Simulation summary

Compound; Symmetry; System; Method; Remark; Result
GaP (gallium phosphide); -; sulfur–nitrogen complex (S_P–N_P), charge 0, spin 1/2, about Cs symmetry, nucleus: Ga with 1 N at 2.05 Å, 2 P at 2.43 to 2.44 Å and 1 S at 2.59 Å, with the most spin; PBEsol on HSE06 geometries; this charge is never the stable one; net spin on the atom (in its Voronoi cell) 0.157 electrons
H-transfer step from adsorbed SiH(CH3)3 to the Ni(111) surface, SiH(CH3)3* → Si(CH3)3* + H*; -; -; RPBE//rev-vdW-DF2; "the path may rise further; it probably has a faster way to split; only an estimate, as no saddle converged"; energy of the transition state relative to the gas-phase reactant 0.71 eV
a shorted capacitor of wurtzite Al0.67Sc0.33N (0001) between Ru(0001) electrodes; -; 8 cation planes thick, ordered alloy with zigzag chains of the rarer cation, hcp Ru strained to fit the film, abrupt single-domain model, with 1 N added for each outermost cation at its top interface, at the bottom electrode; PBEsol on r2SCAN+rVV10 geometries; "the same calculation in r2SCAN+rVV10 missed its lab check; includes any change in the interface's bonding"; change in the electron barrier on polarization switching (pointing away from the electrode minus toward it) -0.05 eV
Al2O3/In0.5Ga0.5As(001) stack (cation-terminated substrate); -; "O atom (bonded to 1 Si at 1.57 Å and 1 Al at 1.90 Å with an angle of 151°; bonded to the added Si; 0.4 Å into the amorphous Al2O3 from the interface) at a Ga dangling bond (backed by two As and one O) with Si in place of the Ga (charge +2; 0.9 Å into the In0.5Ga0.5As from the interface) in a stack"; HSE06 ΔSCF; "atoms' shifts narrowly missed their lab check; one small model of the interface; the alloy is an ordered stand-in; includes a wider rearrangement of the stack; the defect has rebonded away from its first site"; core-level O 1s binding-energy shift (relative to the mean line inside the amorphous Al2O3 without the defect) 0.53 eV
amorphous InGaZnO4; -; "O atom (bonded to 1 In, 2 Ga and 1 Zn; to 2 Ga and 1 Zn without the defect; 3.10 Å from the defect) at an O vacancy with one H 2.3 Å away (charge -1; as H on metal; the missing O was bonded to 1 In and 2 Ga; the metals nearest to the vacant site are Ga at 1.5 Å, Zn at 1.6 Å, Zn at 2.3 Å, Ga at 2.5 Å and Ga at 3.0 Å)"; r²SCAN; "such values missed their lab check; a learned potential made the glass; metals trap two of the electrons, and in HSE06 such forms are almost never as stable as charge +1"; "quadrupole coupling C_Q of ¹⁷O 3.33 MHz; field-gradient asymmetry η 0.65"
6-layer WS2 film with stacking AbA BcB CaC BcB CaC BcB, lettered from the bottom; -; site order: bottom to top, uppercase = anion; rev-vdW-DF2 with spin-orbit coupling; not checked against measurements; "mean electrostatic potential at layer 2's atoms minus layer 1's (from the bottom) -51.7 mV; mean electrostatic potential at layer 3's atoms minus layer 2's (from the bottom) -59.6 mV; mean electrostatic potential at layer 4's atoms minus layer 3's (from the bottom) 59.1 mV; mean electrostatic potential at layer 5's atoms minus layer 4's (from the bottom) -59.2 mV; mean electrostatic potential at layer 6's atoms minus layer 5's (from the bottom) 50.7 mV"
the gas-phase abstraction Ga(C2H5)3 + CF3 → Ga(CH3CH)(C2H5)2 + CHF3; -; -; r2SCAN-D4//ωB97X-D3(BJ); the same calculation in ωB97M-V missed its lab check on activation energies; activation enthalpy at 298 K (from separated reactants, doublet path) 1.2 kJ/mol
AlP (F-43m) with Zn on 1.56% of the Al sites (3.8×10²⁰ cm⁻³); -; periodic array of neutral dopants, at the undoped r2SCAN lattice, no spin-orbit coupling; LAK on r2SCAN geometries; not checked against measurements; "band velocity relative to the undoped band's (corrected for the array's band folding, at the Fermi surface) 0.86; spectral weight kept by the unfolded band (at the Fermi surface) 71 %; share of the band on Zn (at the Fermi surface) 5.1 %; share of the band on the replaced atom before doping (at the Fermi surface) 0.3 %"
zinc-blende GaAs; F-43m; Mg on Ga's site next to a vacancy of As, charge +1, spin 1/2, about C3v symmetry, nucleus: Ga with 3 As at 2.42 to 2.43 Å, with the most spin, mean of 3 alike; DD-PBE0 on HSE06 geometries; "this charge is never the stable one; not fully relaxed; the isotropic part lacks core polarization"; "isotropic ⁶⁹Ga hyperfine coupling a 56.6 MHz; axial ⁶⁹Ga hyperfine coupling b (A∥ = a + 2b) 29.7 MHz"
amorphous SiOCN with 11% H (modelled as Si40O40N18C10H14); -; reaction Si-O + HBr → Si-Br + H-O of one molecule with one Si-O bond, at one 1.62 Å bond picked as typical, with the attacked Si bonded to 3 O and 1 N, and the leaving O to 2 Si at an angle of 120° to the bond; PBE0-D3(BJ) on r2SCAN+rVV10 geometries; "not checked against measurements; the glass is a bond-switching model"; energy of the molecule beside the bond before it reacts (relative to the free gas and the empty glass) -0.51 eV
Cr in place of Ga at the 180° domain wall on (10-10) in wurtzite GaN; -; the zigzag inversion boundary IDB*, charge 0, one defect per 99 Å² of wall, wall moving held flat; HSE06 on r2SCAN+rVV10 geometries; not checked against measurements; "barrier for the wall to step through the defect (easier direction) 3.055 eV; barrier for the wall to step through the defect (harder direction) 3.305 eV; highest overall climb for the wall to pass the defect (easier direction) 3.695 eV; highest overall climb for the wall to pass the defect (harder direction) 3.706 eV; barrier for the same area of wall without the defect 3.425 eV"
hydroxylated α-cristobalite SiO2(101) (single silanols, 4.9 OH/nm²); -; "band of the rock of CH3 bonded to N (mixed with the antisymmetric deformation of CH3 bonded to N; Si-N stretch of N bonded to two C and Si; the highest in wavenumber of 4 such; one mode per cell) at the reacting site after the step O-H* + SiMe2(NMe2)2 → O-SiMe(NMe2)2* + CH4, cell covering 1.6 square nanometres"; r2SCAN+rVV10; the product may have lower forms; share of the named motion in the band 48 %
β-Si3N4; P63/m; Ge on Si's site next to P on Si's site, in its lowest form at each charge; HSE06; not checked against measurements; "lowest principal value of the elastic dipole (positive if it expands the crystal) (charge +1, Fermi level at the valence band top) 0.2 eV; middle principal value of the elastic dipole (positive if it expands the crystal) (charge +1, Fermi level at the valence band top) 1.4 eV; highest principal value of the elastic dipole (positive if it expands the crystal) (charge +1, Fermi level at the valence band top) 2.9 eV"
gas-phase abstraction from Ga(C2H5)3 by atomic chlorine to form Ga(CH3CH)(C2H5)2 and HCl; -; -; PW6B95-D3(BJ)//ωB97X-D3(BJ); "the same calculation in ωB97M-V missed its lab check on activation energies; the saddle lies below the separated products"; activation enthalpy at 298 K (from separated reactants, doublet path) -64.5 kJ/mol
gaseous Si(GeH3)(NMe2)3⁺; -; doublet, cation of: tris(dimethylamino)(germyl)silane; ωB97X-D3(BJ); -; zero-point energy 7.490 eV
gaseous InH3(AsH3); -; name: (arsine)trihydridoindium; binary-encounter-Bethe (BEB) theory on G0W0 levels//ωB97X-D3(BJ); this method missed its lab check; peak total electron-impact ionization cross section 11.1 Å²
Si dangling bond back-bonded to one Ge, one O and one Si near the interface of HfO2/SiO2 on Si0.5Ge0.5(001) pseudomorphically strained to Si; -; 0.7 Å into the Si0.5Ge0.5 from interface 1, the upper (001) face of Si0.5Ge0.5 against SiO2, total charge +1, reaction: Si-H → bare Si + H in a nearby bond; HSE06 + transition-state theory with a kT/h prefactor; "one path at one site in one model; this method missed its lab check"; "log10 of the zero-point-corrected reverse rate per second (at 125 °C) 3.4; log10 of the zero-point-corrected reverse rate per second (at 400 °C) 7.5"
amorphous phase of Hf2Si2O5N2; -; one Ar atom; rev-vdW-DF2 on r2SCAN+rVV10 geometries; "not checked against measurements; a learned potential made the glass; in some cells what the saddle joins is unconfirmed, or the top is approximate, as no saddle converged"; barrier to permeation (highest point of the easiest path through the glass, relative to the free gas, median over 5 cells) 3.37 eV
Si–Si bond scission by aqueous OH⁻ in Si(OH)3-Si(SiH3)2GeH3 (SiGe cluster model); -; 3 additional explicit water molecules, 1 M etchant, associative mechanism; r2SCAN-D4/SMD//B3LYP-D4; "this method missed its lab check; the change with temperature is unreliable"; log10 of the Eyring rate per bond in s⁻¹ (80 °C, 1 mol/L of etchant) 4.1
monoclinic HfO2; P21/c; F on O's site next to Sn on Hf's site, charge 0, spin 1/2, on the O site with 3 Hf at a mean 2.08 Å, about C1 symmetry, nucleus: O with 2 Hf at 2.04 to 2.06 Å and 1 Sn at 2.15 Å, 2.15 Å from the atom with the most spin; HSE06; this charge is never the stable one; "principal ¹⁷O hyperfine value (smallest in size) -26.4 MHz; principal ¹⁷O hyperfine value (middle in size) -26.6 MHz; principal ¹⁷O hyperfine value (largest in size) -53.0 MHz; core-polarization part of the isotropic ¹⁷O hyperfine coupling 6.81 MHz"
amorphous In-Zn oxide (In:Zn = 1:2); -; "Zn atom (neighbours O at 1.88, 1.99 and 2.00 Å; H at 1.68 Å; nearest metal Zn at 2.80 Å; 1.68 Å from the defect) at an O vacancy with two H 4.3 Å away (charge 0; as two H on metals; the missing O was bonded to 4 In; the metals nearest to the vacant site are In at 2.2 Å, In at 2.7 Å, In at 2.7 Å, In at 2.9 Å and Zn at 3.0 Å)"; r²SCAN; "such values missed their lab check; a learned potential made the glass; includes a lasting rearrangement of the glass"; "quadrupole coupling C_Q of ⁶⁷Zn -11.0 MHz; field-gradient asymmetry η 0.84"
reactant-side complex (gas-phase ligand exchange, Sn(CH3)Cl + Al(CH3)3 → Sn(CH3)2 + Al(CH3)2Cl); -; spin-zero state; ωB97X-D3(BJ); -; "Al-Cl distance (bond that the reaction forms) 4.21 Å; Al-Cl Mayer bond order (bond that the reaction forms) 0.00"
amorphous In-Ga-Zn oxide (In:Ga:Zn = 3:1:1); -; Ga atom (bonded to 4 O at 1.81 to 1.90 Å) (the higher in coupling of 2 such), defect-free, quenched sample 6; LAK on r2SCAN geometries; "such values missed their lab check; a learned potential made the glass"; quadrupole coupling C_Q of ⁷¹Ga 16.7 MHz
W_i in a-C:H with 36 at.% H; -; E_F = (E_VBM + E_CBM)/2; PBEsol on r2SCAN geometries; "not checked against measurements; the glass is a bond-switching model; no lower charge was tried; an electronic state is unsure"; most stable charge state 0.00 e
oxidation of SiF3-H at the Si-H bond by aqueous H2O2 in the presence of NH3; -; 3 more explicit waters, c(etchant) = 1 mol/L, etchant preassembled, oxidation in multiple steps; ωB97M-V/C-PCM//B3LYP-D4; "this method missed its lab check; no saddle was found, so a constrained structure stands in for it"; Gibbs energy of the first transition state relative to the separated reactants (Si-O forms and H transfer, 25 °C) 35.2 kJ/mol
Si2H6* → SiH3SiH2* + H* over Si-terminated NbSi2(10-12) in the presence of 7.8 CH3 per nm²; -; 1.53 nm² of surface per periodic cell; rev-vdW-DF2; "not checked against measurements; the surface itself rearranges; an adsorbed state may be short-lived; it may split as it lands; the layer rearranges into a higher form than its reference, and a lower one may exist; may include a further rebuilding of the surface"; reaction energy (each species adsorbed separately) -0.77 eV
Fe_5 on monolayer h-BN; -; putative global minimum, unreacted with the surface; r2SCAN+rVV10; this method missed its lab check; "binding energy per atom against isolated adatoms (positive if bound) 1.98 eV; energy to detach one atom as an isolated adatom 3.02 eV; energy per atom relative to the bulk metal 2.51 eV; binding energy per atom against free atoms (positive if bound) 2.37 eV; energy to split into adsorbed clusters of 3 and 2 atoms 4.23 eV"
an O vacancy with added H and OH near the interface of amorphous SiO2 on monolayer MoS2; -; 1.8 Å into the amorphous SiO2 from interface 1; r2SCAN+rVV10; "one site in one model; a lower structure may be missing; not checked against measurements"; "binding energy (positive if bound) relative to a free H atom and a free OH radical (charge 0 before and after) 8.26 eV; binding energy (positive if bound) relative to a free H atom and a free OH radical (Fermi level at mid-gap of monolayer MoS2) 8.26 eV; binding energy (positive if bound) relative to a free H atom and a free OH radical (Fermi level at the CBM of monolayer MoS2) 8.26 eV"
C11b WSi2 (112)[1-10] symmetric tilt grain boundary containing interstitial B; -; one solute per 0.82 nm² of boundary area; r²SCAN; not checked against measurements; free-surface segregation energy from an interstitial site in bulk WSi2 (negative if bound) (solute left where the cleavage finds it) -1.96 eV
NiSi2 (nickel disilicide); Fm-3m, #225; Cu dissolved, chemical-potential range limited by precipitation of the pure elements or by vacancies forming spontaneously, without other compounds as competing phases; PBEsol on r2SCAN geometries; the same calculation in r2SCAN missed its lab check; "equilibrium activation energy of diffusion by Si vacancies, from its most stable site (Ni-rich) 1.78 eV; equilibrium activation energy of diffusion by Si vacancies, from its most stable site (Si-rich) 2.46 eV"
HfO2:(Sr,W) in the polar Pca2₁ phase, on 6.25% and 6.25% of cation sites respectively; -; σ = 0, one Hf28Sr2W2O64 SQS supercell, coherent polarization reversal with polar/spacer layer exchange; LDA; not checked against measurements; "energy of the reversed state relative to the start, with the dopants left in place -5.9 meV per formula unit; spontaneous polarization (half the charge switched along c) 55.7 μC/cm²"
Ge (germanium); Fd-3m, #227; Pd substituting for Ge at the 30° Shockley partial, Burgers vector 1/6⟨112⟩, line along ⟨110⟩, glide plane (111), core structure: glide set, with its core atoms paired along the line, one defect per 16.1 Å of line; r²SCAN; not checked against measurements; "transition level above the bulk valence band (0/-1, at the core) 0.17 eV; transition level above the bulk valence band (+1/0, in the bulk) 0.03 eV; transition level above the bulk valence band (0/-1, in the bulk) 0.31 eV"